DFT results

- LaRuIrP2 (P4/nmm), (100) surface plane, 8.4 Å thick layer: r²SCAN+SOC workfunction 3.83 eV
- tetragonal triuranium silicide, (101) surface plane, 9.7 Å thick layer: r2SCAN workfunction 3.47 eV